Simulation summary

compound, space group, system, functional, remark, result, experimental value
orthorhombic Co1 H2 K1 O5 P1, "Pmn2₁, #31", -, PBEsol, -, maximum atom-resolved spin moment 2.539 μ_B, -
CsMgBr3, P63/mmc, "neutral Br interstitial, 30-atom cell", LDA, -, cell spin magnetic moment 1 μ_B; maximum atom-resolved spin moment 0.330 μ_B, -
BaGa, I4/mmm, -, r²SCAN, -, D(E) averaged from about 0.2 eV below to about 0.2 eV above EF 0.814 states/eV per atom, -
tetragonal Ce1 F1 S1, "P4/nmm, #129", -, HSE06, "doubtful: the run may have ended in a false, metastable or unconverged electronic or spin state", calculated band-gap energy 0.0 eV, "optical gap = 2.3 eV (tetragonal, PbFCl type, diffuse reflectance)"
rhombohedral C2 Ta1 Ti1, "R-3m, #166", -, PBEsol, -, D(E) averaged from about 0.4 eV below to about 0.4 eV above EF 0.280 states/eV per atom, -
Ti5AuIn4, P4/mmm, "(110) surface, 8.3 Å film", PET-MAD-S 1.6 (machine-learned potential), -, surface energy σ 1.4 J/m2, -
tetragonal Ag1 B1 Hg2 Se4(100) surface, "I-4, #82", 8.6 Å slab, r²SCAN, -, mean nearest-neighbor separation 2.248 Å; slab thickness between the outermost nuclei 8.917 Å; closest atom–atom distance 2.052 Å, -
Cr1 W2, -, "thin film exposing the (101) face, t_film ≈ 12 Å, surface ∥ parent {310}_cubic, outermost W → Si", HISS, -, E_vac − EF 4.7 eV, -
tetragonal As2 La1 Ni1(100) surface, "P4/nmm, #129", 9.9 Å slab, mBEEF, doubtful: it includes the strain energy of another functional's geometry, surface energy σ 0.9 J/m2, -
Ti2CSn, C2/m, -, HSE06, -, bulk modulus B0 144 GPa, Ti2CSn (MAX 211): bulk modulus = 152 GPa (anvil cell compression)
cubic Ni3 Si1(311) surface, "Pm-3m, #221", 6.3 Å slab, r2SCAN+rVV10, -, surface energy σ 2.8 J/m2, -
rhombohedral Se2 Ti1, "R-3m, #166", "isolated sheet, 1L", optB88-vdW, doubtful, E_vac − EF 5.6 eV, -
orthorhombic Ba2 Si1(001) surface, "Pnma, #62", 14.9 Å slab, HSE06, -, ionization potential 2.1 eV, -
monoclinic Mo1 Se2 Te2 W1, "Cm, #8", -, optB88-vdW, -, electron effective mass 0.56 m₀, -
monoclinic Se5 Si1 Y5(010) surface, "C2/m, #12", 8.5 Å slab, HSE06, -, D(E) averaged from about 0.2 eV below to about 0.2 eV above EF 0.303 states/eV per atom, -
kesterite-type Cu₂ZnGeS₄, -, "Si at the Ge position, site fraction 1/4", PBEsol, -, substitution energy E_sub -0.8 eV, -
triclinic As2 Cu2 P1 Sb1 Sn2, "P1, #1", -, PET-OMat-S (machine-learned potential), -, transverse wave speed cT in a polycrystalline solid 1.613 km/s; Debye temperature from elastic constants 185.4 K, -
tetragonal Al1 Ir2 Mn2 Ti2 Zn1, "P-4m2, #115", "neutral vacant Al site, 32-atom supercell, referenced to the pure elements", r²SCAN, doubtful, E_f 2.5 eV, -
CuAgAl2S2Te2, P1, -, PBEsol, doubtful, static εr 11, -
trigonal S, "P3₂, #145", "substitutional Li impurity (site 2 of 2), site fraction 1/27", LDA, -, cell spin magnetic moment 0.962 μ_B; maximum atom-resolved spin moment 0.158 μ_B, -
trigonal As1 Ga2 In4 Sb5, "P3m1, #156", "neutral Sb on the In site (site 1 of 4), supercell size: 36 atoms", HSE06, doubtful, cell spin magnetic moment 0.500 μ_B; maximum atom-resolved spin moment 0.122 μ_B, -
anti-CdI2-type Ti₂O, -, "F at the O position, site fraction 1/9", PBEsol+DMFT, -, largest screened d-shell local moment in the paramagnetic phase 0.083 μ_B; max. instantaneous d moment 1.595 μ_B, -
rhombohedral Co1 Pt3 Se8, "R-3m, #166", -, rVV10, -, lowest zone-centre optic mode frequency (negative when imaginary) 77.00 cm-1, -
PtTe2, P63mc, "sheet, 1 layer", r2SCAN+D3(BJ), -, mean nearest-neighbor separation 2.685 Å; vertical distance between the top and bottom atoms 2.811 Å; cell parameter a 3.963 Å, -